DFT results

Within r²SCAN, ordered Pt₅Zn₀.₅Hg₀.₅Al₂ (Immm, No. 71) is found to have an average distance from Hg to its 12 nearest neighbors of 2.836 Å.